compound, space group, method, volume [Å³ per atom]
kesterite Cu2CdGeSe4, I-4, SOGGA, 22